Relaxed structures from a DFT study of these cases:
- a 2-atom Zn cluster on a free monolayer of MoS2, with one top S in 16 missing
- a single Zn adatom on a free monolayer of MoS2, with one top S in 16 missing
- a 3-atom Zn cluster on a free monolayer of MoS2, with one top S in 16 missing
- a 4-atom Zn cluster on a free monolayer of MoS2, with one top S in 16 missing
- a 5-atom Zn cluster on a free monolayer of MoS2, with one top S in 16 missing
- a 6-atom Zn cluster on a free monolayer of MoS2, with one top S in 16 missing

They can include metastable forms and reference structures, such as a clean host or a free molecule. Learned potentials proposed many of the starting structures, and made any amorphous part.

A slab (Mo16S31Zn3, net moment 2 μB), relaxed in PBEsol with the first atom held:
50
Lattice="12.6927 0 0 -6.3464 10.9922 0 0 0 21.7" pbc="T T F"
S 1.587 0.916 2.052
S 4.75 0.907 2.1
S 7.912 0.909 2.108
S 11.083 0.926 2.054
S 3.167 3.648 2.086
S 6.332 3.647 2.1
S -0.011 3.655 2.075
S 9.502 3.652 2.088
S -1.596 6.398 2.081
S 1.572 6.396 2.075
S 4.742 6.382 2.052
S 7.935 6.385 2.059
S -3.166 9.143 2.059
S 3.136 9.146 2.055
S 6.332 9.149 2.071
S -0.015 9.151 2.088
Mo -0.001 1.811 3.608
Mo 3.154 1.818 3.636
Mo 9.513 1.827 3.636
Mo -1.596 4.566 3.628
Mo 1.576 4.566 3.625
Mo 4.745 4.574 3.636
Mo 7.922 4.573 3.638
Mo -3.191 7.319 3.621
Mo -0.009 7.314 3.628
Mo 3.174 7.31 3.609
Mo 6.337 7.302 3.572
Mo -4.758 10.067 3.573
Mo -1.603 10.06 3.638
Mo 1.571 10.055 3.636
Mo 4.73 10.074 3.565
Mo 6.323 1.826 3.655
S 1.548 0.863 5.164
S 4.73 0.899 5.189
S 7.934 0.896 5.188
S 11.13 0.874 5.153
S -0.005 3.642 5.165
S 3.154 3.655 5.181
S 6.328 3.669 5.189
S 9.514 3.662 5.185
S -1.6 6.401 5.169
S 1.585 6.398 5.165
S 4.77 6.442 5.164
S 7.902 6.442 5.169
S -3.231 9.142 5.169
S -0.017 9.137 5.185
S 3.205 9.13 5.153
Zn 6.4 9.11 5.559
Zn 9.28 0.118 7.263
Zn 5.064 9.88 7.395

A slab (Mo16S31Zn3, net moment 2 μB), relaxed in rev-vdW-DF2 with the first atom held:
50
Lattice="12.6927 0 0 -6.3464 10.9922 0 0 0 21.7" pbc="T T F"
S 1.587 0.916 2.052
S 11.087 0.924 2.046
S 3.14 9.142 2.046
S 4.75 0.904 2.096
S 7.915 0.906 2.096
S 3.167 3.647 2.087
S 6.335 3.648 2.096
S -0.009 3.654 2.078
S 9.505 3.652 2.086
S -1.595 6.397 2.083
S 1.574 6.395 2.078
S 4.743 6.381 2.052
S 7.935 6.385 2.059
S -3.166 9.142 2.059
S -0.015 9.148 2.086
S 6.339 9.144 2.063
Mo -0.003 1.809 3.628
Mo 9.514 1.822 3.648
Mo -1.596 4.564 3.649
Mo 1.577 4.565 3.648
Mo -3.191 7.318 3.641
Mo -0.008 7.314 3.649
Mo 3.175 7.312 3.628
Mo 6.337 7.301 3.593
Mo -4.759 10.068 3.593
Mo 1.575 10.056 3.648
Mo 4.735 10.07 3.573
Mo 3.156 1.817 3.654
Mo 6.329 1.822 3.665
Mo 4.747 4.572 3.654
Mo 7.923 4.571 3.655
Mo -1.601 10.059 3.655
S 1.551 0.866 5.204
S 4.738 0.899 5.225
S 7.932 0.896 5.217
S 11.126 0.868 5.185
S -0.007 3.639 5.206
S 3.158 3.653 5.22
S 6.333 3.661 5.225
S 9.514 3.654 5.221
S -1.601 6.4 5.209
S 1.587 6.4 5.206
S 4.768 6.438 5.204
S 7.904 6.436 5.208
S -3.226 9.143 5.208
S -0.011 9.14 5.221
S 3.207 9.136 5.185
Zn 6.386 9.117 5.596
Zn 9.264 0.128 7.638
Zn 5.144 9.835 7.568

A slab (Mo16S31Zn4, net moment 2 μB), relaxed in r2SCAN+rVV10 with the first atom held:
51
Lattice="12.6927 0 0 -6.3464 10.9922 0 0 0 21.7" pbc="T T F"
S 1.587 0.916 2.052
S 4.775 0.892 2.11
S 7.939 0.884 2.136
S 11.095 0.905 2.086
S 0.001 3.634 2.104
S 3.181 3.648 2.1
S 6.355 3.628 2.126
S 9.519 3.621 2.121
S -1.573 6.362 2.094
S 1.59 6.372 2.102
S 4.75 6.368 2.084
S 7.944 6.354 2.072
S -3.137 9.117 2.052
S 0.022 9.127 2.107
S 3.161 9.12 2.09
S 6.346 9.128 2.075
Mo 0 1.79 3.649
Mo 3.164 1.809 3.639
Mo -3.176 7.286 3.63
Mo 6.351 7.291 3.597
Mo -1.577 10.036 3.648
Mo 4.761 10.047 3.604
Mo -4.734 10.057 3.56
Mo 6.353 1.8 3.685
Mo 9.53 1.795 3.684
Mo -1.582 4.542 3.667
Mo 1.59 4.545 3.662
Mo 7.94 4.55 3.672
Mo 4.765 4.554 3.671
Mo 0.008 7.284 3.656
Mo 3.183 7.294 3.656
Mo 1.604 10.036 3.678
S 1.575 0.845 5.18
S 11.146 0.838 5.216
S 4.724 0.882 5.203
S 0.004 3.62 5.214
S 3.172 3.634 5.217
S 6.35 3.644 5.233
S 9.53 3.637 5.234
S -1.592 6.381 5.204
S 1.594 6.376 5.215
S 4.79 6.432 5.212
S 7.917 6.429 5.201
S -3.211 9.115 5.161
S 0.007 9.114 5.213
S 3.239 9.116 5.218
S 7.927 0.869 5.253
Zn 6.31 9.108 5.674
Zn -4.885 9.939 7.351
Zn -0.065 10.881 7.437
Zn -2.566 10.694 7.792

A slab (Mo16S31Zn4, net moment 2 μB), relaxed in r2SCAN+rVV10 with the first atom held:
51
Lattice="12.6927 0 0 -6.3464 10.9922 0 0 0 21.7" pbc="T T F"
S 1.587 0.916 2.052
S 4.755 0.896 2.104
S 7.913 0.894 2.108
S 11.081 0.914 2.053
S -0.014 3.646 2.103
S 3.169 3.66 2.112
S 6.329 3.653 2.118
S 9.492 3.653 2.1
S -1.601 6.398 2.107
S 1.574 6.388 2.126
S 4.728 6.391 2.09
S 7.93 6.388 2.081
S -3.163 9.125 2.061
S -0.014 9.131 2.112
S 3.128 9.116 2.071
S 6.329 9.135 2.055
Mo -0.012 1.79 3.628
Mo 3.162 1.814 3.642
Mo 9.507 1.816 3.645
Mo 6.335 7.314 3.603
Mo -4.765 10.05 3.566
Mo 4.733 10.054 3.566
Mo 6.333 1.815 3.666
Mo -1.612 4.564 3.652
Mo 1.573 4.553 3.667
Mo 4.752 4.581 3.672
Mo 7.917 4.574 3.663
Mo -3.198 7.314 3.654
Mo -0.019 7.301 3.674
Mo 3.171 7.308 3.671
Mo 1.576 10.049 3.66
Mo -1.607 10.05 3.655
S 1.564 0.843 5.16
S 11.109 0.845 5.171
S 4.74 0.889 5.208
S 7.928 0.895 5.211
S -0.041 3.613 5.195
S 3.169 3.638 5.22
S 9.5 3.645 5.212
S 6.338 3.652 5.222
S -1.618 6.393 5.216
S 1.574 6.383 5.238
S 7.893 6.445 5.21
S 4.783 6.452 5.224
S -3.245 9.149 5.194
S -0.019 9.14 5.221
S 3.215 9.153 5.2
Zn 6.313 9.077 5.693
Zn 1.613 4.431 7.349
Zn 6.413 10.817 7.351
Zn 0.637 2.175 7.933

A slab (Mo16S31Zn4, net moment 2 μB), relaxed in r2SCAN+rVV10 with the first atom held:
51
Lattice="12.6927 0 0 -6.3464 10.9922 0 0 0 21.7" pbc="T T F"
S 1.587 0.916 2.052
S 4.773 0.901 2.085
S 7.943 0.901 2.093
S 11.101 0.898 2.075
S -0.007 3.643 2.09
S 3.169 3.648 2.077
S 6.358 3.647 2.093
S 9.516 3.64 2.102
S -1.589 6.384 2.089
S 1.585 6.389 2.09
S 4.748 6.385 2.072
S 7.934 6.384 2.075
S -3.153 9.127 2.051
S 0.004 9.132 2.076
S 3.164 9.13 2.072
S 6.347 9.139 2.092
Mo -0.006 1.801 3.635
Mo 3.172 1.816 3.623
Mo 6.362 1.819 3.646
Mo 1.584 4.556 3.642
Mo 4.757 4.553 3.633
Mo -3.184 7.306 3.635
Mo -0.003 7.304 3.641
Mo 3.173 7.306 3.645
Mo 6.34 7.301 3.61
Mo -1.581 10.049 3.622
Mo -4.733 10.069 3.579
Mo 1.582 10.054 3.632
Mo 4.753 10.052 3.611
Mo 9.53 1.805 3.655
Mo -1.589 4.557 3.65
Mo 7.934 4.569 3.656
S 1.572 0.87 5.171
S 4.756 0.89 5.177
S 7.941 0.89 5.201
S 11.136 0.853 5.204
S -0.003 3.635 5.195
S 3.17 3.638 5.194
S 9.523 3.644 5.211
S 6.347 3.651 5.202
S -1.594 6.393 5.196
S 1.582 6.388 5.199
S 4.77 6.398 5.189
S 7.912 6.437 5.204
S -3.199 9.137 5.172
S -0.003 9.137 5.192
S 3.186 9.143 5.189
Zn 6.371 9.149 5.668
Zn 3.639 0.272 7.449
Zn 4.749 8.22 7.357
Zn -4.832 10.008 7.388

A slab (Mo16S31Zn4, net moment 2 μB), relaxed in r2SCAN+rVV10 with the first atom held:
51
Lattice="12.6927 0 0 -6.3464 10.9922 0 0 0 21.7" pbc="T T F"
S 1.587 0.916 2.052
S 11.101 0.936 2.034
S 4.739 6.385 2.035
S 7.949 6.393 2.043
S 3.145 9.142 2.025
S 6.351 9.153 2.034
S 4.758 0.907 2.093
S 7.931 0.914 2.079
S 3.169 3.649 2.079
S -0.004 3.653 2.077
S 6.345 3.655 2.084
S 9.517 3.658 2.078
S -1.589 6.398 2.078
S 1.571 6.391 2.069
S -3.156 9.151 2.061
S -0.002 9.151 2.084
Mo 6.334 7.315 3.55
Mo 4.744 10.068 3.535
Mo -0.006 1.81 3.621
Mo 3.159 1.821 3.634
Mo 6.351 1.827 3.642
Mo 9.526 1.824 3.627
Mo -1.59 4.567 3.635
Mo 1.583 4.565 3.633
Mo 4.755 4.577 3.629
Mo 7.932 4.58 3.63
Mo -3.183 7.319 3.624
Mo -0.003 7.305 3.633
Mo 3.172 7.321 3.604
Mo -4.763 10.069 3.573
Mo -1.587 10.065 3.641
Mo 1.602 10.07 3.623
S 1.557 0.866 5.18
S 4.758 0.92 5.192
S 7.945 0.907 5.19
S 11.127 0.852 5.158
S -0.004 3.641 5.183
S 3.168 3.659 5.189
S 6.346 3.671 5.187
S 9.518 3.655 5.189
S -1.598 6.397 5.185
S 1.598 6.4 5.177
S 4.775 6.455 5.164
S 7.894 6.452 5.164
S -3.221 9.145 5.183
S 0.028 9.149 5.175
S 3.235 9.145 5.159
Zn 6.137 9.074 5.627
Zn -0.771 10.221 7.292
Zn -5.329 9.858 7.474
Zn -3.058 10.379 8.104

A slab (Mo16S31Zn4, net moment 2 μB), relaxed in r2SCAN+rVV10 with the first atom held:
51
Lattice="12.6927 0 0 -6.3464 10.9922 0 0 0 21.7" pbc="T T F"
S 1.587 0.916 2.052
S 7.939 6.363 2.038
S -3.151 9.136 2.035
S 6.336 9.133 2.044
S 4.76 0.897 2.091
S 7.938 0.881 2.101
S 11.107 0.897 2.069
S 0.005 3.635 2.096
S 3.163 3.641 2.106
S 6.339 3.633 2.097
S 9.521 3.621 2.087
S -1.582 6.379 2.084
S 1.579 6.38 2.114
S 4.725 6.369 2.062
S 0.015 9.129 2.092
S 3.163 9.118 2.075
Mo 0 1.79 3.639
Mo 3.163 1.8 3.648
Mo 9.529 1.794 3.649
Mo -1.588 4.538 3.64
Mo 7.938 4.551 3.634
Mo -3.192 7.309 3.607
Mo 6.338 7.291 3.556
Mo -1.585 10.048 3.625
Mo 4.764 10.044 3.594
Mo -4.761 10.055 3.553
Mo 6.347 1.802 3.652
Mo 1.576 4.548 3.667
Mo 4.754 4.559 3.654
Mo -0.008 7.302 3.652
Mo 3.177 7.307 3.655
Mo 1.606 10.041 3.651
S -3.222 9.145 5.144
S 1.559 0.83 5.183
S 11.137 0.841 5.196
S 4.752 0.882 5.195
S 7.941 0.885 5.205
S -0.012 3.616 5.206
S 3.171 3.631 5.213
S 6.351 3.642 5.199
S 9.518 3.631 5.199
S -1.631 6.376 5.18
S 1.577 6.394 5.228
S 4.795 6.432 5.189
S 7.9 6.428 5.159
S 0 9.147 5.203
S 3.236 9.133 5.207
Zn 6.285 9.14 5.684
Zn -0.143 7.474 7.253
Zn -4.85 8.41 7.363
Zn -2.529 7.758 7.962

A slab (Mo16S31Zn4, net moment 2 μB), relaxed in PBEsol with the first atom held:
51
Lattice="12.6927 0 0 -6.3464 10.9922 0 0 0 21.7" pbc="T T F"
S 1.587 0.916 2.052
S 4.77 0.907 2.076
S 7.942 0.908 2.08
S 11.1 0.901 2.068
S -0.009 3.645 2.078
S 9.514 3.647 2.087
S 3.167 3.653 2.064
S 6.356 3.655 2.08
S -1.594 6.393 2.078
S 1.585 6.397 2.078
S 4.747 6.394 2.065
S 7.929 6.393 2.068
S -3.159 9.139 2.052
S -0.001 9.139 2.065
S 3.163 9.137 2.064
S 6.349 9.148 2.1
Mo -0.006 1.806 3.619
Mo 3.171 1.825 3.608
Mo 6.36 1.826 3.625
Mo 9.527 1.815 3.635
Mo -1.591 4.563 3.628
Mo 1.581 4.562 3.62
Mo 4.753 4.558 3.614
Mo 7.934 4.575 3.635
Mo -3.186 7.314 3.619
Mo -0.006 7.311 3.621
Mo 3.171 7.312 3.63
Mo 6.334 7.303 3.599
Mo -4.729 10.079 3.582
Mo -1.581 10.056 3.609
Mo 1.577 10.06 3.614
Mo 4.743 10.057 3.599
S 1.575 0.884 5.157
S 4.756 0.9 5.15
S 7.939 0.898 5.172
S 11.13 0.863 5.177
S -0.005 3.643 5.167
S 3.167 3.648 5.166
S 6.346 3.657 5.172
S 9.522 3.651 5.182
S -1.595 6.397 5.167
S 1.578 6.393 5.17
S 4.765 6.399 5.167
S 7.912 6.438 5.177
S -3.194 9.144 5.158
S -0.004 9.142 5.166
S 3.177 9.15 5.167
Zn 6.369 9.16 5.589
Zn 4.756 8.228 7.226
Zn 3.575 0.221 7.339
Zn -4.902 9.987 7.37

A slab (Mo16S31Zn4, net moment 2 μB), relaxed in rev-vdW-DF2 with the first atom held:
51
Lattice="12.6927 0 0 -6.3464 10.9922 0 0 0 21.7" pbc="T T F"
S 1.587 0.916 2.052
S 4.769 0.904 2.079
S 7.942 0.904 2.089
S 11.1 0.9 2.074
S -0.007 3.646 2.089
S 9.517 3.644 2.099
S 3.169 3.65 2.076
S 6.356 3.651 2.089
S -1.591 6.389 2.089
S 1.587 6.395 2.088
S 4.752 6.391 2.071
S 7.931 6.388 2.074
S -3.158 9.135 2.051
S 0.002 9.136 2.075
S 3.167 9.137 2.072
S 6.343 9.14 2.099
Mo -0.005 1.803 3.645
Mo 3.171 1.818 3.635
Mo 4.757 4.559 3.642
Mo -3.185 7.312 3.645
Mo 6.343 7.299 3.627
Mo -4.737 10.071 3.592
Mo -1.584 10.054 3.634
Mo 1.583 10.057 3.642
Mo 4.75 10.061 3.627
Mo 6.356 1.819 3.652
Mo 9.528 1.811 3.663
Mo -1.588 4.561 3.661
Mo 1.584 4.56 3.651
Mo 7.935 4.571 3.663
Mo -0.003 7.309 3.651
Mo 3.176 7.312 3.655
S 1.574 0.873 5.194
S 4.758 0.896 5.197
S 7.936 0.894 5.22
S 11.131 0.865 5.227
S 0 3.638 5.217
S 3.171 3.643 5.213
S 9.522 3.648 5.23
S 6.345 3.651 5.22
S -1.594 6.399 5.217
S 1.584 6.393 5.219
S 4.77 6.398 5.209
S 7.917 6.432 5.227
S -3.201 9.145 5.194
S -0.004 9.142 5.213
S 3.182 9.148 5.209
Zn 6.347 9.142 5.671
Zn -4.871 9.995 7.493
Zn 4.75 8.219 7.558
Zn 3.696 0.288 7.811

A slab (Mo16S31Zn4, net moment 2 μB), relaxed in PBEsol with the first atom held:
51
Lattice="12.6927 0 0 -6.3464 10.9922 0 0 0 21.7" pbc="T T F"
S 1.587 0.916 2.052
S 11.098 0.94 2.029
S 4.739 6.389 2.029
S 7.946 6.402 2.042
S 3.141 9.15 2.018
S 6.353 9.16 2.038
S 4.754 0.91 2.09
S 7.928 0.919 2.073
S -0.009 3.656 2.067
S 3.166 3.652 2.07
S 6.344 3.662 2.077
S 9.513 3.663 2.069
S -1.597 6.407 2.071
S 1.567 6.397 2.058
S -3.164 9.165 2.066
S -0.01 9.158 2.078
Mo 6.329 7.315 3.54
Mo 4.736 10.075 3.522
Mo -0.008 1.815 3.608
Mo 3.155 1.828 3.622
Mo 6.349 1.833 3.626
Mo 9.524 1.831 3.613
Mo -1.593 4.573 3.617
Mo 1.578 4.571 3.613
Mo 4.75 4.581 3.613
Mo 7.931 4.586 3.616
Mo -3.186 7.329 3.617
Mo -0.006 7.311 3.616
Mo 3.169 7.326 3.587
Mo -4.765 10.077 3.575
Mo -1.589 10.071 3.635
Mo 1.597 10.074 3.608
S 11.124 0.856 5.135
S 4.768 6.458 5.14
S 7.888 6.456 5.143
S 3.23 9.149 5.134
S 1.556 0.877 5.164
S 4.755 0.929 5.172
S 7.942 0.912 5.165
S -0.007 3.648 5.157
S 3.163 3.668 5.164
S 6.342 3.677 5.163
S 9.517 3.661 5.165
S -1.599 6.4 5.161
S 1.595 6.404 5.15
S -3.223 9.155 5.172
S 0.027 9.151 5.152
Zn 6.142 9.086 5.574
Zn -0.774 10.266 7.257
Zn -5.343 9.908 7.414
Zn -3.081 10.511 7.998

A slab (Mo16S31Zn4, net moment 2 μB), relaxed in rev-vdW-DF2 with the first atom held:
51
Lattice="12.6927 0 0 -6.3464 10.9922 0 0 0 21.7" pbc="T T F"
S 1.587 0.916 2.052
S 3.155 9.142 2.049
S 4.763 0.906 2.09
S 7.932 0.908 2.092
S 11.098 0.92 2.053
S 9.515 3.65 2.087
S -0.004 3.65 2.08
S 3.174 3.653 2.081
S 6.348 3.652 2.093
S -1.59 6.395 2.079
S 1.583 6.394 2.076
S 4.747 6.387 2.054
S 7.941 6.388 2.057
S -3.157 9.148 2.057
S 0.003 9.149 2.08
S 6.347 9.148 2.059
Mo -0.005 1.808 3.638
Mo 3.163 1.821 3.641
Mo -1.588 4.566 3.65
Mo 1.584 4.565 3.647
Mo 4.757 4.574 3.65
Mo -3.183 7.317 3.637
Mo -0.001 7.308 3.642
Mo 3.178 7.319 3.634
Mo 6.34 7.309 3.589
Mo -4.753 10.07 3.589
Mo -1.584 10.061 3.648
Mo 1.594 10.061 3.646
Mo 4.747 10.065 3.584
Mo 6.348 1.823 3.661
Mo 9.526 1.819 3.652
Mo 7.934 4.574 3.653
S 1.567 0.873 5.199
S 4.747 0.909 5.213
S 7.938 0.899 5.222
S 11.129 0.86 5.201
S -0.001 3.641 5.208
S 3.168 3.654 5.215
S 6.345 3.663 5.22
S 9.522 3.654 5.221
S -1.594 6.4 5.208
S 1.593 6.399 5.206
S 4.775 6.441 5.204
S 7.906 6.443 5.203
S -3.21 9.145 5.198
S 0.011 9.14 5.202
S 3.218 9.142 5.203
Zn 6.248 9.109 5.628
Zn -5.213 9.873 7.544
Zn -0.319 10.489 7.715
Zn -2.874 10.626 8.066

A slab (Mo16S31Zn5), relaxed in r2SCAN+rVV10 with the first atom held:
52
Lattice="12.6927 0 0 -6.3464 10.9922 0 0 0 21.7" pbc="T T F"
S 1.587 0.916 2.052
S -0.006 3.656 2.04
S -1.596 6.402 2.042
S 1.582 6.402 2.044
S 4.737 6.385 2.045
S 7.945 6.387 2.04
S -0.007 9.146 2.036
S 4.759 0.925 2.084
S 7.923 0.922 2.082
S 11.097 0.915 2.055
S 6.339 3.642 2.07
S 9.513 3.65 2.054
S 3.164 3.654 2.058
S -3.194 9.148 2.065
S 3.179 9.147 2.066
S 6.34 9.162 2.133
Mo -0.002 1.828 3.597
Mo 3.157 1.837 3.625
Mo 6.343 1.834 3.644
Mo 9.525 1.835 3.621
Mo -1.59 4.572 3.601
Mo 1.577 4.573 3.604
Mo 4.747 4.569 3.618
Mo 7.934 4.568 3.614
Mo -3.186 7.294 3.607
Mo -0.006 7.314 3.599
Mo 3.176 7.295 3.61
Mo 6.343 7.263 3.577
Mo -4.77 10.122 3.632
Mo -1.584 10.063 3.597
Mo 1.573 10.063 3.598
Mo 4.757 10.119 3.634
S -3.188 9.138 5.148
S 1.556 0.934 5.204
S 4.734 0.887 5.187
S 7.95 0.888 5.188
S 11.126 0.931 5.2
S -0.008 3.662 5.154
S 3.156 3.67 5.178
S 6.341 3.677 5.178
S 9.523 3.67 5.173
S -1.588 6.397 5.155
S 1.574 6.398 5.157
S 4.768 6.42 5.18
S 7.915 6.414 5.174
S -0.007 9.139 5.159
S 3.172 9.14 5.153
Zn 6.339 9.043 5.486
Zn 3.367 0.073 7.123
Zn 9.335 0.075 7.108
Zn -5.009 9.819 7.382
Zn 5.019 9.84 7.394

A slab (Mo16S31Zn5, net moment 2 μB), relaxed in r2SCAN+rVV10 with the first atom held:
52
Lattice="12.6927 0 0 -6.3464 10.9922 0 0 0 21.7" pbc="T T F"
S 1.587 0.916 2.052
S 4.756 0.892 2.095
S 7.925 0.891 2.095
S 11.095 0.915 2.051
S -0.006 3.644 2.092
S 3.168 3.64 2.091
S 6.339 3.636 2.097
S 9.511 3.639 2.09
S -1.592 6.388 2.092
S 1.578 6.387 2.094
S 4.739 6.371 2.061
S 7.94 6.373 2.059
S -3.157 9.129 2.054
S -0.007 9.136 2.09
S 3.143 9.127 2.054
S 6.339 9.137 2.053
Mo -0.005 1.798 3.632
Mo 3.165 1.805 3.642
Mo 9.519 1.805 3.641
Mo -1.594 4.555 3.647
Mo 1.582 4.555 3.648
Mo 4.753 4.555 3.646
Mo 7.928 4.555 3.643
Mo -3.187 7.309 3.634
Mo -0.006 7.305 3.648
Mo 3.175 7.308 3.637
Mo 6.34 7.298 3.575
Mo -1.593 10.048 3.642
Mo 1.583 10.047 3.642
Mo -4.755 10.061 3.567
Mo 4.741 10.06 3.565
Mo 6.342 1.805 3.652
S 1.557 0.85 5.181
S 11.123 0.85 5.181
S 4.748 0.887 5.201
S 7.934 0.887 5.201
S -0.007 3.63 5.195
S 3.164 3.636 5.204
S 6.342 3.641 5.203
S 9.515 3.637 5.202
S -1.602 6.392 5.198
S 1.587 6.392 5.198
S 4.778 6.429 5.184
S 7.901 6.429 5.182
S -3.231 9.14 5.182
S -0.006 9.135 5.203
S 3.215 9.14 5.183
Zn 6.329 9.211 5.579
Zn 7.807 8.137 7.397
Zn 4.963 8.081 7.456
Zn 6.341 10.505 7.804
Zn 6.409 8.64 9.397

A slab (Mo16S31Zn5), relaxed in r2SCAN+rVV10 with the first atom held:
52
Lattice="12.6927 0 0 -6.3464 10.9922 0 0 0 21.7" pbc="T T F"
S 1.587 0.916 2.052
S -3.138 9.14 2.042
S 3.159 9.14 2.043
S 4.766 0.913 2.059
S 7.947 0.912 2.06
S 11.125 0.915 2.053
S 3.17 3.65 2.074
S 9.543 3.65 2.075
S 0.009 3.652 2.085
S 6.356 3.659 2.062
S -1.569 6.396 2.086
S 1.588 6.395 2.086
S 4.75 6.4 2.053
S 7.961 6.401 2.054
S 0.011 9.138 2.051
S 6.356 9.157 2.077
Mo 0.01 1.812 3.628
Mo 3.174 1.811 3.622
Mo 6.356 1.825 3.614
Mo 9.538 1.811 3.623
Mo -1.576 4.56 3.644
Mo 1.595 4.559 3.643
Mo 4.764 4.56 3.618
Mo 7.948 4.559 3.618
Mo -3.154 7.336 3.62
Mo 0.009 7.335 3.638
Mo 3.173 7.335 3.619
Mo 6.353 7.322 3.582
Mo -4.722 10.063 3.576
Mo -1.56 10.067 3.602
Mo 1.581 10.066 3.604
Mo 4.742 10.06 3.578
S 1.574 0.855 5.175
S 4.772 0.904 5.165
S 7.941 0.904 5.166
S 11.139 0.855 5.176
S 0.009 3.633 5.193
S 3.186 3.635 5.186
S 9.525 3.635 5.186
S 6.356 3.651 5.172
S -1.578 6.413 5.197
S 1.595 6.412 5.196
S 4.803 6.418 5.156
S 7.906 6.418 5.154
S -3.167 9.179 5.159
S 0.01 9.169 5.187
S 3.188 9.176 5.161
Zn 6.36 9.177 5.559
Zn -2.809 7.514 7.11
Zn 2.816 7.515 7.108
Zn 5.166 7.594 7.501
Zn 7.53 7.633 7.48

A slab (Mo16S31Zn5, net moment 2 μB), relaxed in r2SCAN+rVV10 with the first atom held:
52
Lattice="12.6927 0 0 -6.3464 10.9922 0 0 0 21.7" pbc="T T F"
S 1.587 0.916 2.052
S 4.759 0.892 2.095
S 7.929 0.895 2.095
S 11.097 0.916 2.059
S -0.002 3.646 2.096
S 3.169 3.641 2.091
S 6.343 3.639 2.094
S 9.517 3.64 2.093
S -1.586 6.386 2.096
S 1.578 6.387 2.096
S 4.739 6.374 2.057
S 7.948 6.373 2.052
S -3.153 9.129 2.058
S -0.004 9.136 2.092
S 3.148 9.13 2.052
S 6.343 9.137 2.05
Mo -0.001 1.799 3.636
Mo 3.166 1.807 3.639
Mo 9.517 1.81 3.644
Mo 4.755 4.559 3.641
Mo 7.93 4.561 3.64
Mo -3.186 7.307 3.636
Mo 3.177 7.312 3.635
Mo 6.345 7.293 3.566
Mo -4.753 10.06 3.566
Mo -1.59 10.051 3.644
Mo 1.586 10.051 3.64
Mo 4.746 10.057 3.566
Mo 6.342 1.809 3.65
Mo -1.591 4.555 3.652
Mo 1.585 4.557 3.651
Mo -0.004 7.307 3.652
S 1.567 0.85 5.178
S 11.125 0.847 5.183
S 4.751 0.892 5.199
S 7.931 0.889 5.2
S -0.002 3.631 5.199
S 3.172 3.638 5.202
S 6.343 3.646 5.199
S 9.513 3.643 5.203
S -1.599 6.393 5.199
S 1.592 6.395 5.199
S 4.784 6.43 5.182
S 7.901 6.425 5.178
S -3.227 9.14 5.183
S -0.001 9.139 5.203
S 3.215 9.143 5.178
Zn 6.346 9.128 5.565
Zn 5.727 10.661 7.521
Zn 5.335 7.876 7.561
Zn -4.757 8.92 7.562
Zn 6.318 9.181 9.407

A slab (Mo16S31Zn5, net moment 2 μB), relaxed in r2SCAN+rVV10 with the first atom held:
52
Lattice="12.6927 0 0 -6.3464 10.9922 0 0 0 21.7" pbc="T T F"
S 1.587 0.916 2.052
S 4.757 0.893 2.095
S 7.926 0.893 2.095
S 11.096 0.917 2.051
S -0.005 3.648 2.091
S 3.17 3.641 2.091
S 6.341 3.639 2.097
S 9.513 3.641 2.091
S -1.589 6.39 2.093
S 1.579 6.39 2.093
S 4.742 6.377 2.064
S 7.941 6.377 2.064
S -3.155 9.13 2.056
S -0.005 9.137 2.091
S 3.145 9.13 2.055
S 6.341 9.139 2.058
Mo -0.005 1.8 3.63
Mo 3.164 1.807 3.641
Mo 9.52 1.807 3.641
Mo -1.593 4.558 3.647
Mo 1.584 4.558 3.647
Mo 4.753 4.556 3.645
Mo 7.93 4.556 3.644
Mo -3.184 7.312 3.636
Mo -0.005 7.308 3.649
Mo 3.175 7.312 3.636
Mo 6.341 7.303 3.58
Mo -1.592 10.05 3.643
Mo 1.583 10.05 3.642
Mo -4.754 10.064 3.569
Mo 4.743 10.065 3.568
Mo 6.342 1.808 3.652
S 1.558 0.853 5.181
S 4.749 0.89 5.2
S 7.934 0.89 5.199
S 11.125 0.853 5.181
S -0.005 3.632 5.194
S 3.166 3.637 5.202
S 6.342 3.642 5.202
S 9.517 3.637 5.202
S -1.598 6.394 5.198
S 1.588 6.394 5.199
S 4.777 6.429 5.184
S 7.906 6.428 5.183
S -3.227 9.143 5.184
S -0.005 9.138 5.203
S 3.217 9.144 5.184
Zn 6.337 9.254 5.594
Zn 4.946 8.009 7.388
Zn 7.781 8.043 7.37
Zn 6.34 10.355 7.909
Zn 6.371 8.422 9.385

A slab (Mo16S31Zn5), relaxed in PBEsol with the first atom held:
52
Lattice="12.6927 0 0 -6.3464 10.9922 0 0 0 21.7" pbc="T T F"
S 1.587 0.916 2.052
S 6.357 3.643 2.049
S 0.01 9.127 2.048
S 4.763 0.901 2.051
S 7.95 0.901 2.051
S 11.127 0.917 2.05
S 3.168 3.644 2.064
S 9.546 3.644 2.063
S 0.01 3.657 2.073
S -1.576 6.4 2.088
S 1.594 6.399 2.086
S 4.742 6.388 2.064
S 7.971 6.388 2.066
S -3.161 9.133 2.067
S 3.179 9.133 2.063
S 6.358 9.149 2.122
Mo 0.011 1.824 3.616
Mo 3.175 1.811 3.609
Mo 6.357 1.812 3.595
Mo 9.539 1.81 3.608
Mo 4.762 4.54 3.602
Mo 7.951 4.539 3.602
Mo -1.574 4.558 3.627
Mo 1.594 4.558 3.627
Mo -3.159 7.316 3.632
Mo 0.011 7.33 3.632
Mo 3.179 7.315 3.628
Mo 6.354 7.269 3.584
Mo -4.735 10.105 3.603
Mo -1.561 10.06 3.591
Mo 1.582 10.059 3.59
Mo 4.755 10.103 3.598
S 4.774 0.897 5.142
S 7.94 0.896 5.141
S 6.356 3.63 5.146
S 4.804 6.379 5.147
S 7.905 6.377 5.146
S -3.161 9.184 5.144
S 3.184 9.181 5.141
S 1.576 0.896 5.174
S 11.138 0.893 5.171
S 0.01 3.641 5.172
S 3.186 3.628 5.162
S 9.528 3.626 5.162
S -1.571 6.403 5.18
S 1.593 6.404 5.179
S 0.011 9.165 5.168
Zn 6.353 9.157 5.438
Zn -2.701 7.549 7.142
Zn 2.716 7.563 7.146
Zn 5.111 7.824 7.246
Zn 7.601 7.836 7.229
